Task: estimate the HSE06+D3(BJ) result for C2H7N3S2 (P-1).
Answer: calculated E_gap 2.6 eV

Q: What does HSE06 give for L12 Fe3Ga (uniaxially strained by +1.5% along [111])?
A: The calculated E_gap is 0.0 eV.